DFT results

RuNbK₂O₆ [Fm3̄m, cubic] by TM (remark: doubtful: a missing or small moment may come from starting with too little spin, or none) → density of states within about 0.2 eV of the Fermi level 0.547 states/eV per atom
TaLaCa₂O₆ [C2/m, monoclinic] by r2SCAN+D3(BJ)-ATM → formation energy -3.4 eV/atom
ordered Mg₀.₆Zn₀.₄ [P3̄m1, trigonal] by PET-MAD-S 1.6 (machine-learned potential) → lowest optical phonon at the zone centre (negative if imaginary) 112.3 cm⁻¹
TaBa₂RbO₅ [Immm, orthorhombic], (010) plane strained biaxially by -1.6% by r2SCAN+D3(BJ) (remark: without LO-TO splitting) → highest zone-center phonon 697 cm-1
Li₂GeSe₃ [Imm2, orthorhombic] by DFT (r2SCAN) → hole mass (harmonic mean over directions) 0.945 m_e
MgBaOS [P6₃mc, hexagonal] by DFT (PBEsol) → elastic constant C13 42.71 GPa, elastic constant C33 77.69 GPa, elastic constant C44 29.60 GPa, Poisson's ratio (Hill average) 0.315, longitudinal speed of sound in a polycrystal 4.813 km/s, transverse speed of sound in a polycrystal 2.504 km/s
palmierite-type V₂Ba₃O₈, uniaxially strained by -1.5% along [11̄00] by DFT (PBEsol) (remark: without LO-TO splitting) → highest zone-center phonon 861 cm-1
Ti3Co2Ga [P4/mmm] by DFT (r2SCAN) → volume 14 Å³/atom
HfZr3CN3 [Pm-3m] by DFT (r2SCAN) → calculated band gap 0.0 eV
K2TlCl3 [Immm], +1.5% biaxial strain in the (100) plane by hybrid DFT (HSE06) → calculated smallest direct gap 4.945 eV, energy relative to the unstrained cell 1.384 meV/atom, mean in-plane stress, positive in tension 0.440 GPa
CaKBr₃ [Cmcm, orthorhombic] by hybrid DFT (HSE06) → volume 33 Å³/atom
Al₃InAs₂Sb₂ [Cm, monoclinic] by PET-MAD-S 1.6 (machine-learned potential) → bulk modulus 56 GPa